{"formula": "a-SiC:H (42 at.% H, Si₄₀C₄₄H₆₀)", "case": "reaction Si-C + H2O → Si-OH + H-C of one molecule with one Si-C bond, at one 1.91 Å bond picked for a low product, with the attacked Si bonded to 1 H and 3 C, and the leaving C to 1 H and 3 Si at angles of 101°, 103° and 131° to the bond", "xc": "r2SCAN+rVV10", "remark": "the glass is a bond-switching model", "calculated gap of the cell at Γ (before the molecule comes) [eV]": 3.07, "calculated gap of the cell at Γ (with the molecule beside it, before it reacts) [eV]": 3.11, "calculated gap of the cell at Γ (at the transition state) [eV]": 3.02, "calculated gap of the cell at Γ (in the product) [eV]": 3.09}
{"formula": "fluorosilicate glass (SiOF) with 7% F (modelled as Si36F8O68)", "case": "reaction Si-O + HCl → Si-Cl + H-O of one molecule with one Si-O bond, at one 1.62 Å bond picked as typical, with the attacked Si bonded to 4 O, and the leaving O to 2 Si at an angle of 142° to the bond", "xc": "PBE0-D3(BJ) on r2SCAN+rVV10 geometries", "remark": "the glass is a bond-switching model", "calculated gap of the cell at Γ (before the molecule comes) [eV]": 8.47, "calculated gap of the cell at Γ (with the molecule beside it, before it reacts) [eV]": 7.96, "calculated gap of the cell at Γ (in the product) [eV]": 8.15}
{"formula": "amorphous SiBCN with 8% H (modelled as Si28B24N54C8H10)", "case": "reaction Si-C + HBr → Si-Br + H-C of one molecule with one Si-C bond, at one 1.96 Å bond picked as typical, with the attacked Si bonded to 3 N and 1 C, and the leaving C to 1 B and 3 Si at angles of 80°, 108° and 134° to the bond", "xc": "PBE0-D3(BJ) on r2SCAN+rVV10 geometries", "remark": "the glass is a bond-switching model; this glass's gap and easiest reactions may be those of defects", "calculated gap of the cell at Γ (before the molecule comes) [eV]": 4.09}
{"formula": "hydrogenated amorphous silicon nitride (SiN:H) with 20% H (modelled as Si44N62H26)", "case": "reaction Si-N + H2 → Si-H + H-N of one molecule with one Si-N bond, at one 1.8 Å bond picked as typical, with the attacked Si bonded to 4 N, and the leaving N to 3 Si at angles of 113° and 140° to the bond", "xc": "r2SCAN+rVV10", "remark": "the glass is a bond-switching model", "calculated gap of the cell at Γ (before the molecule comes) [eV]": 4.42, "calculated gap of the cell at Γ (with the molecule beside it, before it reacts) [eV]": 4.43, "calculated gap of the cell at Γ (at the transition state) [eV]": 4.02, "calculated gap of the cell at Γ (in the product) [eV]": 4.33}
{"formula": "BPSG with an atomic ratio B:P:Si = 3:2:14 (modeled as Si₂₈B₆P₄O₇₅)", "case": "reaction B-O + HCl → B-Cl + H-O of one molecule with one B-O bond, at one 1.36 Å bond picked as typical, with the attacked B bonded to 3 O, and the leaving O to 1 B and 1 Si at an angle of 137° to the bond", "xc": "PBE0-D3(BJ) on r2SCAN+rVV10 geometries", "remark": "the glass is a bond-switching model; the attacked bond doesn't fully break", "calculated gap of the cell at Γ (at the transition state) [eV]": 7.02, "calculated gap of the cell at Γ (in the product) [eV]": 7.48}
{"formula": "amorphous SiOCN (hydrogen content 11 at.%, cell composition Si₄₀O₄₀N₁₈C₁₀H₁₄)", "case": "reaction Si-N + NH3 → Si-NH2 + H-N of one molecule with one Si-N bond, at one 1.77 Å bond picked as typical, with the attacked Si bonded to 1 O, 2 N and 1 C, and the leaving N to 3 Si at angles of 107° and 122° to the bond", "xc": "r2SCAN+rVV10", "remark": "the glass is a bond-switching model; leaves out any barrier to the bond's final parting", "calculated gap of the cell at Γ (at the transition state) [eV]": 4.62}
{"formula": "P2O5-SiO2 glass with an atomic ratio Si:P of 8:1 (model composition Si₃₂P₄O₇₄)", "case": "reaction P-O + HF → P-F + H-O of one molecule with one P-O bond, at one 1.59 Å bond picked for a low product, with the attacked P bonded to 4 O, and the leaving O to 2 P at an angle of 132° to the bond", "xc": "r2SCAN+rVV10", "remark": "the glass is a bond-switching model", "calculated gap of the cell at Γ (before the molecule comes) [eV]": 5.77, "calculated gap of the cell at Γ (with the molecule beside it, before it reacts) [eV]": 5.79, "calculated gap of the cell at Γ (in the product) [eV]": 5.41}
{"formula": "organosilicate glass (SiCOH) with CH2 as a quarter of its bridges (modelled as Si32C16O48H32)", "case": "reaction Si-C + H2O → Si-OH + H-C of one molecule with one Si-C bond, at one 1.86 Å bond picked for a low transition state, with the attacked Si bonded to 3 O and 1 C, and the leaving C to 2 H and 2 Si at angles of 110°, 110° and 112° to the bond", "xc": "PBE0-D3(BJ) on r2SCAN+rVV10 geometries", "remark": "the glass is a bond-switching model", "calculated gap of the cell at Γ (before the molecule comes) [eV]": 7.13, "calculated gap of the cell at Γ (with the molecule beside it, before it reacts) [eV]": 7.15, "calculated gap of the cell at Γ (at the transition state) [eV]": 6.96, "calculated gap of the cell at Γ (in the product) [eV]": 7.16}
{"formula": "porous low-k organosilicate glass (SiCOH) with two methyl groups per three Si atoms (simulated as Si₂₇C₁₈O₄₅H₅₄)", "case": "reaction Si-O + H2O → Si-OH + H-O of one molecule with one Si-O bond, at one 1.61 Å bond picked for a low transition state, with the attacked Si bonded to 4 O, and the leaving O to 2 Si at an angle of 133° to the bond", "xc": "r2SCAN+rVV10", "remark": "the glass is a bond-switching model", "calculated gap of the cell at Γ (before the molecule comes) [eV]": 6.24, "calculated gap of the cell at Γ (with the molecule beside it, before it reacts) [eV]": 5.82, "calculated gap of the cell at Γ (at the transition state) [eV]": 5.92, "calculated gap of the cell at Γ (in the product) [eV]": 6.22}
{"formula": "glassy Al₂SiO₅", "case": "reaction Si-O + HF → Si-F + H-O of one molecule with one Si-O bond, at one 1.63 Å bond picked as typical, with the attacked Si bonded to 4 O, and the leaving O to 2 Si at an angle of 170° to the bond", "xc": "PBE0-D3(BJ) on r2SCAN+rVV10 geometries", "remark": "a learned potential made the glass", "calculated gap of the cell at Γ (before the molecule comes) [eV]": 6.47, "calculated gap of the cell at Γ (with the molecule beside it, before it reacts) [eV]": 6.45, "calculated gap of the cell at Γ (in the product) [eV]": 6.45}
{"formula": "Si₃₆N₂₂C₂₈H₅₄ model of a-SiCN:H at 39 at% H", "case": "reaction Si-CH3 + H2 → Si-H + CH4 of one molecule with one Si-CH3 bond, at one 1.87 Å bond picked as typical, with the attacked Si bonded to 2 N and 2 C, and the leaving C to 3 H and 1 Si at angles of 107°, 111° and 115° to the bond", "xc": "PBE0-D3(BJ) on r2SCAN+rVV10 geometries", "remark": "the glass is a bond-switching model", "calculated gap of the cell at Γ (before the molecule comes) [eV]": 5.41, "calculated gap of the cell at Γ (with the molecule beside it, before it reacts) [eV]": 5.41, "calculated gap of the cell at Γ (at the transition state) [eV]": 5.37, "calculated gap of the cell at Γ (in the product) [eV]": 5.41}
{"formula": "amorphous Hf2Si2O5N2", "case": "reaction Hf-O + H2O → Hf-OH + H-O of one molecule with one Hf-O bond, at one 1.89 Å bond picked as typical, with the attacked Hf bonded to 3 O and 2 N, and the leaving O to 1 Si and 1 Hf at an angle of 157° to the bond", "xc": "PBE0-D3(BJ) on r2SCAN+rVV10 geometries", "remark": "a learned potential made the glass; the attacked bond doesn't fully break", "calculated gap of the cell at Γ (at the transition state) [eV]": 5.05, "calculated gap of the cell at Γ (in the product) [eV]": 5.02}